Simulation summary

With r2SCAN, calibrated, we obtain for Sr3Zn2Sb4 in C2/m, #12 (element: Sb) a ¹²¹Sb isomer shift of 0.70 mm/s.